| Formula | Space group | Method | Remark | Bulk over shear modulus | Longitudinal sound speed [km/s] | Transverse sound speed [km/s] | Mean sound speed [km/s] | Debye temperature [K] | Minimum lattice thermal conductivity [W/(m K)] |
|---|---|---|---|---|---|---|---|---|---|
| Mg3Ru | Pmmn | r2SCAN meta-GGA | metallic, and in good metals electrons carry most of the heat | 2.25 | 5.50 | 2.90 | 3.25 | 374 | 0.94 |
| As2Se2S | R-3m | r2SCAN+rVV10 | - | 1.53 | 3.89 | 2.30 | 2.54 | 270 | 0.60 |